Calculated properties

InGaBi2 [R3m] / LDA / unit-cell edge length a: 4.564 Å / length of lattice vector c: 22.46 Å
intermetallic RhNiAl2 [P4/mmm, no. 123] / PBEsol / electronic density of states near the Fermi level (within about 0.2 eV): 0.442 states/eV per atom / ⟨vF⟩: 4.484 10⁵ m/s
AsIn3P2 [P3m1, no. 156], In-site Ru (RuIn) (next to 1 As and 3 P), 1 of 12 replaced / HSE06 (remark: doubtful) / total magnetization of the cell: 0.500 Bohr magnetons / maximum local spin moment: 0.315 Bohr magnetons
GeSeTh [I4/mmm, no. 139] / r²SCAN (remark: doubtful) / electronic density of states near the Fermi level (within about 0.4 eV): 0.171 states/eV per atom